Task: estimate the vdW-DF-cx result for the (10-10) surface of YSeF in P63/mmc (10.5 Å film) (remark: doubtful: it includes the strain energy of another functional's geometry).
Answer: surface energy 1.09 J/m²

Task: estimate the DFT-r2SCAN result for the (111) surface of Te in Pm-3m (10.9 Å film) (remark: doubtful: the cells may differ in a second way, such as a distortion that only some of them made, so their differences needn't come from the stated change).
Answer: surface energy 0.20 J/m²

Task: estimate the PET-OMat-S (machine-learned potential) result for the (101̄0) face of Nb-Co compound NbCo₂ in P6₃/mmc (slab thickness = 12.2 Å).
Answer: surface energy 2.49 J/m²

Task: estimate the DFT-HSE06 result for the (110) surface of Ag4SbSe4 in C2/m (11.0 Å film) (remark: doubtful: it includes the strain energy of another functional's geometry).
Answer: surface energy 0.07 J/m²

Q: What does DFT-PBEsol give for the (1 0 0) face of CeRu₂P₂ (cerium ruthenium phosphide) in I4/mmm (slab thickness = 6.0 Å) (remark: doubtful: the cell's symmetry or starting geometry may have kept it from a lower structure)?
A: The surface energy is 2.07 J/m².

Task: estimate the DFT-PBEsol result for the (1 1 0) face of PdNiSb (palladium nickel antimonide) in F4̄3m (slab thickness = 4.1 Å).
Answer: surface energy 1.28 J/m²

Task: estimate the DFT-r2SCAN result for the (1 1 0) face of V-Pt-Au compound V₄Pt₅Au in P4/mmm (slab thickness = 5.7 Å).
Answer: surface energy 2.46 J/m²

Q: What does SOGGA give for the (0 1 0) face of Au-Zn-Al compound Au₂ZnAl₂ in Pmmn (slab thickness = 8.7 Å) (remark: doubtful: it includes the strain energy of another functional's geometry)?
A: The surface energy is 1.22 J/m².

Task: estimate the PET-MAD-S 1.6 (machine-learned potential) result for the (101̄1) face of ScCo₆Ge₆ (scandium cobalt germanide) in P6/mmm (slab thickness = 3.8 Å).
Answer: surface energy 1.52 J/m²

Q: What does DFT-HSE06 give for the (0 1 0) face of Fe-Pt-Pd compound Fe₂Pt₂Pd₅ in C2/m (slab thickness = 7.6 Å) (remark: doubtful: it includes the strain energy of another functional's geometry)?
A: The surface energy is 1.73 J/m².

Task: estimate the r²SCAN+D3(BJ)-ATM result for the (11-20) surface of BeZn3S2Se2 in R3m (9.5 Å film).
Answer: surface energy 0.59 J/m²

Task: estimate the DFT (LDA) result for the (1 0 1) face of Zr-Ti-Ag compound Zr₃Ti₂Ag in P4/mmm (slab thickness = 11.9 Å) (remark: doubtful: it includes the strain energy of another functional's geometry).
Answer: surface energy 1.93 J/m²

Task: estimate the DFT (LDA) result for the WGeAs (0 1 0) surface in C2/m (slab thickness = 9.8 Å) (remark: doubtful: it includes the strain energy of another functional's geometry).
Answer: surface energy 2.00 J/m²

Q: What does DFT-HSE06 give for the (1 0 0) face of In₂Al₃Sb₅ (indium aluminum antimonide) in Imm2 (slab thickness = 8.9 Å)?
A: The surface energy is 0.52 J/m².

Task: estimate the DFT-r2SCAN result for the (10-10) surface of Mg3Y3AgZn2 in P-62m (12.9 Å film).
Answer: surface energy 1.32 J/m²

Q: What does PET-OMat-S (machine-learned potential) give for the Nb₄SnC₂S (112̄0) surface in P6̄m2 (slab thickness = 6.5 Å)?
A: The surface energy is 1.93 J/m².